We ran r2SCAN+rVV10 on perovskite SrTiO3 with 3 Ba for Sr in 4 formula units (lowest arrangement found, (001) film clamped to the lattice of LaNiO3, space group P4mm) (remark: not checked against measurements; for one orientation of the dopants) and found that its average Ba–ligand bond length is 2.783 angstrom, its shortest Ba bond length is 2.700 angstrom, its effective coordination number of Ba is 11.0, its maximum deviation of barium from its ideal crystallographic position is 0.23 angstrom, its average Sr–ligand bond length is 2.715 angstrom and its shortest Sr bond length is 2.620 angstrom. We ran r2SCAN+rVV10 on BaTiO3 perovskite with 1 Ca on Ti sites and 1 oxygen vacancy per 8 f.u. (stress-free P1 structure, lowest-energy arrangement identified) (remark: not checked against measurements; a lower form of the perovskite cell exists; functionals give different space groups) and found that its average Ba–ligand bond length is 2.853 angstrom, its shortest Ba bond length is 2.645 angstrom, its effective coordination number of Ba is 10.9, its maximum deviation of barium from its ideal crystallographic position is 0.16 angstrom, its average Ti–ligand bond length is 1.906 angstrom and its shortest Ti bond length is 1.799 angstrom. When the perovskite phase of BaSnO3 ((001) epilayer with +2% biaxial strain, sp. gr. P4/mmm) is calculated with r2SCAN+rVV10 (remark: not checked against measurements), the average Ba–ligand bond length is 2.941 angstrom, the shortest Ba bond length is 2.927 angstrom, the effective coordination number of Ba is 12.0, the maximum deviation of barium from its ideal crystallographic position is 0.00 angstrom, the average Sn–ligand bond length is 2.077 angstrom and the shortest Sn bond length is 2.037 angstrom. When the perovskite phase of BaZrO3 ((001) film at +3% biaxial strain, space group Ima2) is calculated with r2SCAN+rVV10 (remark: not checked against measurements; its symmetry isn't settled), the average Ba–ligand bond length is 3.000 angstrom, the shortest Ba bond length is 2.922 angstrom, the effective coordination number of Ba is 11.8, the maximum deviation of barium from its ideal crystallographic position is 0.02 angstrom, the average Zr–ligand bond length is 2.125 angstrom and the shortest Zr bond length is 2.069 angstrom. We ran r2SCAN+rVV10 on perovskite BaTiO3 ((110) film clamped to the lattice of SrRuO3, space group Amm2) (remark: not checked against measurements) and found that its average Ba–ligand bond length is 2.796 angstrom, its shortest Ba bond length is 2.758 angstrom, its effective coordination number of Ba is 11.9, its maximum deviation of barium from its ideal crystallographic position is 0.08 angstrom, its average Ti–ligand bond length is 1.949 angstrom and its shortest Ti bond length is 1.868 angstrom. When a perovskite (BaTiO3)_8 cell with Mg occupying 1 and Ta occupying 2 of the Ti positions (most stable configuration found, cell and ions fully relaxed, Cm symmetry) is calculated with r2SCAN+rVV10 (remark: not checked against measurements), the average Ba–ligand bond length is 2.849 angstrom, the shortest Ba bond length is 2.738 angstrom, the effective coordination number of Ba is 11.9, the maximum deviation of barium from its ideal crystallographic position is 0.13 angstrom, the average Mg–ligand bond length is 2.104 angstrom and the shortest Mg bond length is 2.090 angstrom. When Ba- and O-deficient BaTiO3 perovskite (1 V_Ba and 1 V_O in 8 formula units) (most stable configuration found, cell and ions fully relaxed, Cm symmetry) is calculated with r2SCAN+rVV10 (remark: not checked against measurements), the average Ba–ligand bond length is 2.807 angstrom, the shortest Ba bond length is 2.700 angstrom, the effective coordination number of Ba is 11.2, the maximum deviation of barium from its ideal crystallographic position is 0.14 angstrom, the average Ti–ligand bond length is 1.928 angstrom and the shortest Ti bond length is 1.801 angstrom. When RP-phase Ba3Hf2O7 ((001) epilayer with 0% biaxial strain, sp. gr. I4/mmm) is calculated with r2SCAN+rVV10 (remark: not checked against measurements), the average Ba–ligand bond length is 2.885 angstrom, the shortest Ba bond length is 2.638 angstrom, the effective coordination number of Ba is 9.8, the maximum deviation of barium from its ideal crystallographic position is 0.06 angstrom, the average Hf–ligand bond length is 2.084 angstrom and the shortest Hf bond length is 2.079 angstrom. When perovskite BaTiO3:Ca (1 Ca_Ba per 8 f.u.) (R3m phase, no external stress) is calculated with r2SCAN+rVV10 (remark: not checked against measurements; functionals give different space groups), the average Ba–ligand bond length is 2.822 angstrom, the shortest Ba bond length is 2.754 angstrom, the effective coordination number of Ba is 11.9, the maximum deviation of barium from its ideal crystallographic position is 0.11 angstrom, the average Ca–ligand bond length is 2.690 angstrom and the shortest Ca bond length is 2.509 angstrom. We ran r2SCAN+rVV10 on defect-pyrochlore-type BaTiO3 (stress-free, space group Cc) (remark: not checked against measurements; the defect-pyrochlore cell is probably only metastable; the defect-pyrochlore cell's phonons weren't tested) and found that its average Ba–ligand bond length is 2.627 angstrom, its effective coordination number of Ba is 6, its average Ti–ligand bond length is 1.975 angstrom and its effective coordination number of Ti is 6. We ran r2SCAN+rVV10 on RP-phase Ba2TiO4 ((001) epilayer with -2% biaxial strain, sp. gr. I4/mmm) (remark: not checked against measurements) and found that its average Ba–ligand bond length is 2.775 angstrom, its shortest Ba bond length is 2.772 angstrom, its effective coordination number of Ba is 9, its maximum deviation of barium from its ideal crystallographic position is 0.05 angstrom, its average Ti–ligand bond length is 1.971 angstrom and its shortest Ti bond length is 1.960 angstrom. When Ruddlesden-Popper Ba4Zr3O10 (stress-free, space group I4/mmm) is calculated with r2SCAN+rVV10 (remark: not checked against measurements), the average Ba–ligand bond length is 2.914 angstrom, the shortest Ba bond length is 2.627 angstrom, the effective coordination number of Ba is 10.3, the maximum deviation of barium from its ideal crystallographic position is 0.06 angstrom, the average Zr–ligand bond length is 2.099 angstrom and the shortest Zr bond length is 2.089 angstrom. We ran r2SCAN+rVV10 on perovskite BaTiO3:Hf (6 Hf_Ti per 8 f.u.) (space group P4mm, single quasi-random configuration, relaxed stress-free cell) (remark: not checked against measurements) and found that its average Ba–ligand bond length is 2.918 angstrom, its shortest Ba bond length is 2.868 angstrom, its effective coordination number of Ba is 11.9, its maximum deviation of barium from its ideal crystallographic position is 0.06 angstrom, its average Hf–ligand bond length is 2.077 angstrom and its shortest Hf bond length is 2.049 angstrom. When perovskite SrTiO3 with 3 Ba for Sr in 4 formula units (lowest arrangement found, (110) film at 0% biaxial strain, space group Pm) is calculated with r2SCAN+rVV10 (remark: not checked against measurements; for one orientation of the dopants), the average Ba–ligand bond length is 2.819 angstrom, the shortest Ba bond length is 2.751 angstrom, the effective coordination number of Ba is 11.9, the maximum deviation of barium from its ideal crystallographic position is 0.09 angstrom, the average Sr–ligand bond length is 2.781 angstrom and the shortest Sr bond length is 2.691 angstrom. When perovskite BaTiO3:Sn (5 Sn_Ti per 8 f.u.) (one quasi-random cell, stress-free, space group Amm2) is calculated with r2SCAN+rVV10 (remark: not checked against measurements), the average Ba–ligand bond length is 2.883 angstrom, the shortest Ba bond length is 2.827 angstrom, the effective coordination number of Ba is 12.0, the maximum deviation of barium from its ideal crystallographic position is 0.06 angstrom, the average Ti–ligand bond length is 1.950 angstrom and the shortest Ti bond length is 1.842 angstrom.